indium gallium zinc oxide InGaZnO4 (#10), zinc monovacancy, Ga and Zn ordered in rows, charge +1, spin 1/2, about C1 symmetry, nucleus: Ga with 5 O at 1.86 to 2.07 Å, 2.88 Å from the atom with the most spin / r2SCAN on HSE06 geometries (remark: the state is in doubt; the isotropic part lacks core polarization; in a test radical the isotropic part was over 25% off the all-electron value) / gallium-69 contact hyperfine constant -40.8 MHz / b(⁶⁹Ga) (axial hf term, A∥ = a + 2b) 0.71 MHz
β-Ga2O3 (#12), magnesium on the gallium site, charge 0, spin 1/2, on the Ga site with 6 O at a mean 2.00 Å, about C1 symmetry, nucleus: Ga with 4 O at 1.81 to 1.86 Å, 3.29 Å from the atom with the most spin / r2SCAN on HSE06 geometries (remark: the isotropic part lacks core polarization; in a test radical the isotropic part was over 25% off the all-electron value) / gallium-69 contact hyperfine constant -14.2 MHz / b(⁶⁹Ga) (axial hf term, A∥ = a + 2b) 0.61 MHz
wurtzite GaN (P63mc), N on Ga's site, charge +1, spin 1/2, about C3v symmetry, nucleus: Ga with 4 N at 1.87 to 1.96 Å, 3.51 Å from the atom with the most spin, mean of 3 alike / PBEsol on HSE06 geometries (remark: the isotropic part lacks core polarization) / gallium-69 contact hyperfine constant -20.5 MHz / b(⁶⁹Ga) (axial hf term, A∥ = a + 2b) -1.32 MHz
zincblende GaP, phosphorus monovacancy, charge 0, spin 1/2, about Cs symmetry, nucleus: Ga with 3 P at 2.38 to 2.48 Å, 3.64 Å from the atom with the most spin / HSE06 (remark: this charge is never the stable one; the isotropic part lacks core polarization) / gallium-69 contact hyperfine constant 783 MHz / b(⁶⁹Ga) (axial hf term, A∥ = a + 2b) 24.3 MHz
zincblende AsGa, fluorine on the arsenic site, charge +1, spin 1/2, about Cs symmetry, nucleus: Ga with 4 As at 2.45 to 2.46 Å, 4.04 Å from the atom with the most spin, mean of 2 alike / HSE06 (remark: this charge is never the stable one; the isotropic part lacks core polarization) / gallium-69 contact hyperfine constant 97.1 MHz / b(⁶⁹Ga) (axial hf term, A∥ = a + 2b) 5.69 MHz